Formula  Symmetry  System  Functional  Average volume per atom [Å^3/atom]
Rb₂GeClI₅  I4mm  pressurized to 2 GPa  PBE  36.5